First-principles data

Compound & Space group & System & Functional & Result \\
\hline
CrB-type vanadium monoboride & No. 63 & - & DFT (r2SCAN) & G 247 GPa; elastic modulus 577 GPa \\
Al₃Th(0001) surface & No. 194 & - & DFT (r2SCAN) & surface energy σ 1.3 J m⁻² \\
KZn4P3 & R-3m & - & strained cells' levels (r2SCAN, without spin-orbit coupling) & conduction-band deformation potential 4.2 eV \\
BaZn2As2 & Pnma & - & HSE06+D3 & ΔH_f -0.8 eV per atom \\
Zn₄MgTe₅ & No. 82 & temperature: 300 & Boltzmann equation in the hybrid HSE06 & HSE06 lattice thermal conductivity κ_lat at 300 K, averaged over x, y and z 14.01 W m-1 K-1; LTC in the most thermally resistive direction at 300 K from the phonon Boltzmann equation at the HSE06 level 13.97 W m-1 K-1; ratio of largest to smallest principal lattice thermal conductivity at 300 K from the phonon Boltzmann equation at the HSE06 level 1.01; mean ratio of phonon linewidth to phonon frequency at 300 K from the Boltzmann equation with HSE06 force constants 1.00 %; relative coherence contribution to the lattice thermal conductivity at 300 K (BTE, HSE06) 1.00 % \\
In₂C₃N₆(022̄1) surface & No. 167 & - & DFT (r2SCAN) & surface energy σ 0.6 J m⁻² \\
Bi₃Sc₄Se & No. 65 & - & DFT-PBEsol & total magnetic moment per atom 0.0 Bohr magnetons per atom \\
InGaAsP & R3m & - & hybrid DFT (HSE06) & total magnetic moment per atom 0.0 Bohr magnetons per atom \\